DFT results

Q: What does SevenNet-0 (machine-learned potential) give for AlNaPt₃ (P6/mmm)?
A: The volume per atom is 17.5 Å³/atom.

Measurements on unstrained O2Ti (rutile, P42/mnm) find a smallest direct gap of 3.2 eV.
Task: estimate the GW (G₀W₀@PBE) result for rutile O₂Ti (P4₂/mnm) (+2.25% biaxial strain parallel to (001), zero out-of-plane strain).
Answer: computed minimum direct energy gap 3.041 eV

Q: What does DFT (r2SCAN) give for a sheet of SnGeS4?
A: The VBM depth below vacuum is 6.86 eV.

Q: What does GLLB-SC give for Nb₂O₆Pb (R3) ((0001) biaxial strain, ε = +0.5%) (remark: doubtful)?
A: The hole conductivity effective mass (directional harmonic mean) is 2.757 m_e.

Task: estimate the hybrid DFT (HSE06) result for a two-dimensional crystal of InS (uniaxial strain of +2.4% parallel to the shortest primitive vector).
Answer: computed energy band gap 2.69 eV

Q: What does hybrid DFT (HSE06) give for a two-dimensional crystal of BiSbSeTe₂?
A: The computed minimum direct energy gap is 1.451 eV.

Q: What does HSE06@PBE give for Cs₂Te₃ (Cmc2₁) (+2.25% shear deformation between [100] and [010])?
A: The computed energy band gap is 1.09 eV.

Task: estimate the DFT (PBEsol) result for Al4P2AsSb (P-42m).
Answer: elastic constant C13 54.91 GPa, elastic constant C33 107.7 GPa, elastic constant C44 49.41 GPa, Poisson's ratio (Hill) 0.274, empirically predicted hardness H_V 5.835 GPa and polycrystalline longitudinal elastic wave velocity v_l 6.141 km/s

Task: estimate the DFT (PBE) result for Pb2SnSSe2 (Immm) (+1.5% uniaxial strain along [100]).
Answer: elastic strain energy 1.164 meV per atom and uniaxial normal stress (compression negative) 0.854 GPa

Q: What does DFT (LDA) give for WSi2 (Fm-3m) (remark: doubtful)?
A: The average electron speed at the Fermi level is 4.928 10⁵ m/s.

Task: estimate the DFT (PBEsol) result for AgAl₂Cu (R3m) (remark: doubtful).
Answer: average electron speed at the Fermi level 8.040 10⁵ m/s

Q: What does DFT (PBE) give for O₄TaTi (I4̄m2)?
A: The magnetic moment per atom is 0.13 μ_B/atom.

Task: estimate the PBE0@PBE result for KLaO₆Sn₂ (P4/mmm).
Answer: computed minimum direct energy gap 4.465 eV

Task: estimate the DFT (PBEsol) result for Al₃In₂N₇Sc₂ (R3m) ((0001) biaxial strain, ε = -3%).
Answer: computed minimum direct energy gap 1.212 eV

Q: What does DFT (PBE) give for Se (R-3) (remark: doubtful: it includes the strain energy of another functional's geometry)?
A: The relative energy E_rel (reference: P3221 structure) is 37.23 meV per atom.

Q: What does vdW-DF give for cubic perovskite O₃SrTi (-1% uniaxial deformation along [001]) (remark: doubtful)?
A: The hole conductivity effective mass (directional harmonic mean) is 1.225 m_e.